Simulation summary

We ran r2SCAN on Ru replacing Al at the Σ11(113)[1-10] symmetric tilt GB of L1_2-Al3Sc (most stable site, solute coverage of 1 atom per 1.11 nm²) and found that its r_min(Ru–Al) measured from the solute is 2.68 Å, its r_min(Ru–Sc) measured from the solute is 2.90 Å, its net atomic charge of the Ru solute (Bader) is -2.55 e and its site volume of the Ru solute from Voronoi tessellation is 16.8 Å³.